First-principles data

Q: What does r2SCAN+U give for a distorted infinite-layer CaFeO2(101) slab (remark: with the H2O split)?
A: The adsorption energy of H2O on a metal or metalloid ion is -1.43 eV and the adsorption energy of H2O on a metal or metalloid ion less that of NH3 is -0.52 eV.

Q: What does HSE give for Fe-langasite Ba3Fe3SbSi2O14 (remark: the magnetic order is undecided)?
A: The net moment is 0.22 μB per atom.

Task: estimate the r²SCAN result for a TiS(20-21) slab [P-6m2].
Answer: surface energy 1.71 J/m²

Q: What does r2SCAN+rVV10 give for PaC2 [I4/mmm]?
A: The energy of formation is -0.39 eV per atom.

Task: estimate the r²SCAN result for Zr10In3Bi3 [P-62m].
Answer: elongation of the equilibrium shape 1, flatness of the equilibrium shape 1.03, share of the equilibrium shape on its main form of face 31.7 %, mean surface energy of the equilibrium shape 1.42 J/m², formation energy of a 5 nm particle -0.171 eV per atom and sphericity of the equilibrium shape 0.97

Task: estimate the r²SCAN result for VFe14Al [Cmmm].
Answer: largest atomic moment 2.83 μB, magnetisation 2.06 T and size of the spin polarisation at Fermi level 23 %

Task: estimate the r²SCAN result for a Sc5O7(10-1) slab [C2/m].
Answer: surface energy 1.01 J/m²

Task: estimate the r2SCAN+U result for a Mg2FeF6(110) slab [P42/mnm].
Answer: ionization potential 5.65 eV

Q: What does RPBE give for a Fe6Ga(0001) slab [R-3m]?
A: The adsorption energy of O by RPBE is -0.28 eV, the adsorption energy of C by RPBE is 1.53 eV and the adsorption energy of C less that of O by RPBE is 1.809 eV.

Q: What does r²SCAN give for Ca16RuSi7O32 [P1]?
A: The shear modulus is 52 GPa and the Young's modulus is 135 GPa.

Q: What does r²SCAN give for the (100) surface of Ca8Ta11SbO38 [P2] (remark: may be polar)?
A: The surface energy is 1.26 J/m².

Task: estimate the r²SCAN result for ordered Ba0.75Sr0.25MoO4 [P1].
Answer: depth of the self-trapped hole's level 2.11 eV and hole self-trapping energy 0.702 eV

Q: What does r2SCAN+rVV10 give for a Zr3Ta2Ga3(11-22) slab [P63/mcm]?
A: The surface energy is 2.44 J/m².

Task: estimate the r²SCAN result for Bi5Ru2O12 [C2/m].
Answer: energy of formation -1.23 eV per atom

Q: What does r2SCAN+rVV10 give for Fe3Al2Ge [P63/mmc]?
A: The shear modulus is 78 GPa and the Young's modulus is 199 GPa.

Task: estimate the r²SCAN result for DyIr6B4 [Pmmm].
Answer: density 14.45 g/cm³, energy above competing phases 170 meV/atom and states at Fermi level 0.25 per eV per atom

Task: estimate the r²SCAN result for AgRu(SO4)2 [C2/m].
Answer: largest atomic moment 0.62 μB, magnetisation 0.00 T and lead of parallel spins over the best other order -16 meV per magnetic atom

Task: estimate the r²SCAN result for a hexagonal antiperovskite Ba3BiN(21-30) slab (remark: perhaps lowered by a distortion).
Answer: surface energy 0.54 J/m²

Task: estimate the B3LYP result for Cu8Sn3TaS12 [P1].
Answer: volume 21.4 Å³ per atom

Task: estimate the the study of doping limits (r2SCAN+rVV10, against HSE06's band edges) result for RbInTe2 [I4/mcm].
Answer: n-type doping limit below the conduction-band bottom -0.39 eV

Q: What does HSE06 with spin-orbit coupling where it matters, at 300 K give for IrP3O9 [P-1]?
A: The density-of-states mass of the electrons in HSE06 is 2.78 mₑ.

Task: estimate the r2SCAN+U result for Mn7V5O16 [P-1].
Answer: density 4.70 g/cm³ and energy above competing phases 16 meV/atom

Task: estimate the r²SCAN result for Mn3Al [I4/mmm].
Answer: bulk modulus 100 GPa

Task: estimate the r²SCAN result for the (11-22) surface of BaAgZn [P-6m2].
Answer: work function 2.59 eV